PBE+D3 run on tetragonal La5Si3 (I4/mcm, #140) finished: La spin magnetic moment m_s = 0.00 Bohr magnetons
HSEsol run on hexagonal La5Ge3 (P6_3/mcm, #193) finished: La spin magnetic moment m_s = 0.13 Bohr magnetons